Within r2SCAN meta-GGA, a Cu_Zn center (site 1 of 3) in Cd2HgZn3S6 (P3m1) (substitution level 1/12) (remark: doubtful: the moment doesn't fit the electron count, so bands are partly filled on this k-mesh) is found to have a total magnetic moment per cell of 0.777 Bohr magnetons and a maximum spin magnetic moment on a single atom of 0.327 Bohr magnetons.

A H_O center (site 1 of 3) in theta-Al2O3 (8.33% H substitution) was studied in GGA-PBEsol, where its total magnetic moment per cell equals 1 Bohr magnetons and its maximum spin magnetic moment on a single atom equals 0.080 Bohr magnetons.

Within r2SCAN meta-GGA, a neutral Li interstitial in TlFeF6 (R-3) (32-atom cell) is found to have a total magnetic moment per cell of 19 Bohr magnetons and a maximum spin magnetic moment on a single atom of 4.185 Bohr magnetons.

Within HSE06 hybrid DFT, a Bi_Te center (site 1 of 3) in ordered Hg0.2Zn0.8Te (I-4m2) (substitution level 1/25) (remark: doubtful) is found to have a total magnetic moment per cell of 1 Bohr magnetons.